Simulation summary

Sn₅Pb₃O₁₂ (P1, triclinic) was studied in r2SCAN+rVV10, where its average electron effective mass equals 1.05 mₑ.

InAlS3 (C2/m) was studied in r2SCAN+D3(BJ), where its average electron effective mass equals 0.30 mₑ.

Within vdW-DF-C09, LiInSe2 (P-4m2) is found to have an average electron effective mass of 0.15 mₑ.

CsSrInI₆ (P312, trigonal) was studied in r2SCAN meta-GGA, where its average electron effective mass equals 0.87 mₑ.